Computed values

| Formula | Space group | Theory | ρ_calc [g/cc] | Decomposition energy ΔE_d (compound minus competing phases) [meV/atom] | Cohesive energy E_c [eV/atom] |
|---|---|---|---|---|---|
| Rb4SSe | No. 123 | r2SCAN+rVV10 | 3.12 | 4 | 2.76 |